DFT results

Crystal; Symmetry; Theory; Remark; ΔHf [eV/atom]
cubic MgIn3O; Pm-3m; HSE06; -; -0.14
Ca3BeN2O; P4/mmm; GGA-PBEsol; -; -1.63
orthorhombic SrYAgSe3; Cmcm; r2SCAN+D3(BJ)-ATM; -; -1.77
rhombohedral In2PBi; R3m; N12; -; 0.07
orthorhombic ZrTa2C; Cmmm; SG4; -; -0.45
rhombohedral BeHg4SSe4; R3m; HSE06; -; -0.35
BaSrF2; R-3m; SOGGA; -; -2.85
monoclinic CdPSeS2; C2/m; r2SCAN+D4; doubtful: it includes the strain energy of another functional's geometry; -0.54
monoclinic In4NSbPAs; Cm; optB88-vdW; doubtful: it includes the strain energy of another functional's geometry; -0.02
rhombohedral LuOH; R-3m; r2SCAN+D3(BJ); -; -2.49
orthorhombic VBiTe; Pmn2_1; GGA-PBEsol; not the ground state; -0.04
rhombohedral ScIn2Ga2N5; R3m; vdW-DF2; doubtful: it includes the strain energy of another functional's geometry; -0.48